Calculated properties

Formula	Space group	Method	ρλ product along the least favorable axis [×10⁻¹⁶ Ω m²]	Spin polarization of the current [%]
V5Ga4	I4/mmm	r²SCAN	43.8	47